Calculated properties

The (110) surface of MgHfPt2Sb2 (I-42d) (6.7 Å film) was studied in HISS, where its ionisation energy equals 4.44 eV.